Calculated properties

[DFT-r2SCAN] cubic InPt4Ca (F-43m, no. 216): density of states at the Fermi level = 0.35 per eV per atom